DFT results

- In-Ga-Zn oxide (amorphous, 1:4:1 metal atomic ratio), O atom (bonded to 1 In and 2 Ga at 1.81 to 2.09 Å), quenched structure 8, no defects: HSE06 on r2SCAN geometries (remark: such values missed their lab check; a learned potential made the glass) NQCC C_Q for ¹⁷O 4.80 MHz